DFT results

[PBEsol] a single Fe adatom at a B step (with a triangular microfacet) of Cu(111) (remark: the same calculation in r2SCAN+rVV10 missed its lab check on metal adatoms): adsorption energy at the step's foot, from the free atom (negative if bound) = -4.170 eV
[RPBE] isolated Mn adatom at the A-type step (square microfacet) of Ir(111) (remark: the same calculation in r2SCAN+rVV10 missed its lab check on metal adatoms): adsorption energy at the step's foot, from the free atom (negative if bound) = -4.294 eV
[RPBE] adsorbed Sn monomer at a type-B step (triangular microfacet) on Zn(0001) (remark: the same calculation in r2SCAN+rVV10 missed its lab check on metal adatoms): adsorption energy at the step's foot, from the free atom (negative if bound) = -2.680 eV
[r2SCAN+rVV10] isolated Sb adatom at the A-type step (square microfacet) of Re(0001) (remark: not checked against measurements): adsorption energy at the step's foot, from the free atom (negative if bound) = -5.566 eV
[r2SCAN+rVV10] isolated In adatom at the A-type step (square microfacet) of Pd(111) (remark: this method missed its lab check on metal adatoms; the slab's magnetism may be an artefact): adsorption energy at the step's foot, from the free atom (negative if bound) = -4.769 eV
[r2SCAN+rVV10] adsorbed Ag monomer at a type-B step (triangular microfacet) on Au(111) (remark: this method missed its lab check on metal adatoms): adsorption energy at the step's foot, from the free atom (negative if bound) = -3.137 eV
[PBEsol] a single Zr adatom at a B step (with a triangular microfacet) of Pt(111) (remark: the same calculation in r2SCAN+rVV10 missed its lab check on metal adatoms; the adatom is metastable, as it's lower once it enters or rearranges the surface): adsorption energy at the step's foot, from the free atom (negative if bound) = -9.678 eV
[RPBE] adsorbed Au monomer at a type-B step (triangular microfacet) on Ag(111) (remark: the same calculation in r2SCAN+rVV10 missed its lab check on metal adatoms): adsorption energy at the step's foot, from the free atom (negative if bound) = -2.519 eV
[PBEsol] adsorbed Zn monomer at a type-B step (triangular microfacet) on Al(111) (remark: the same calculation in r2SCAN+rVV10 missed its lab check on metal adatoms): adsorption energy at the step's foot, from the free atom (negative if bound) = -1.493 eV